compound; theory; remark; result
interstitial H in amorphous Sn-Zn-O with an Sn/Zn atomic ratio of 1/1; HSE06; "a learned potential made the glass; not checked against measurements; the RPA puts such levels lower in energy; some of its traps are shallow in r2SCAN, and may ionise in a larger cell"; "standard deviation of the (+1/-1) charge transition level over sites 0.26 eV; standard deviation of the (+1/-1) charge transition level over sites, after any downhill hop in each charge state 0.25 eV"
oxygen interstitial (O_i) in a-In-Ga-Zn-O with In:Ga:Zn = 5:1:6; r2SCAN; "a learned potential made the glass; not checked against measurements, and a related check on crystals missed"; standard deviation of the (0/-2) charge transition level over sites 0.12 eV
hydrogen interstitial (H_i) in a-In-Ga-Sn-O with In:Ga:Sn = 4:1:1; HSE06; "a learned potential made the glass; not checked against measurements; the RPA puts such levels lower in energy"; intersite standard deviation of the (+1/-1) level position (hydride centres only in the -1 state) 0.25 eV
single N-for-O substitution in an amorphous oxide with cation composition In:Ga:Zn = 2:3:1; r2SCAN; "a learned potential made the glass; not checked against measurements, and a related check on crystals missed; a single hole may be bound too weakly"; "standard deviation of the (+1/0) charge transition level over sites 0.53 eV; width (standard deviation) of the distribution over sites of VBM-referenced (+1/0) transition levels 0.47 eV"
Cl occupying the oxygen site in a-InGaZnO4 cooled from the melt at 270 K/ps; DD-PBE0; "a learned potential made the glass; not checked against measurements; some of its traps are shallow in r2SCAN, and may ionise in a larger cell"; standard deviation of the (+1/-1) charge transition level over sites 0.19 eV
interstitial H in amorphous In-Sc-O with an In/Sc atomic ratio of 5/1; HSE06; "a learned potential made the glass; not checked against measurements; the RPA puts such levels lower in energy; some of its traps are shallow in r2SCAN, and may ionise in a larger cell"; "standard deviation of the (+1/-1) charge transition level over sites 0.25 eV; standard deviation of the (+1/-1) charge transition level over sites, after any downhill hop in each charge state 0.28 eV"
interstitial H in amorphous In-Sn-O with an In/Sn atomic ratio of 5/1; HSE06; "a learned potential made the glass; not checked against measurements; the RPA puts such levels lower in energy"; intersite standard deviation of the (+1/-1) level position (hydride centres only in the -1 state) 0.23 eV
oxygen vacancy in amorphous In–Ge–O (In:Ge = 5:1); DD-PBE0; "a learned potential made the glass; not checked against measurements; some of its traps are shallow in r2SCAN, and may ionise in a larger cell; leaves out sites that trap nothing; at some sites another trap is over 1 eV lower"; "standard deviation of the (+2/0) charge transition level over sites 0.32 eV; standard deviation of the (+2/0) charge transition level over sites, after any downhill hop in each charge state 0.39 eV; σ of the (+2/0) transition level over sites, same site for both charge states 0.35 eV"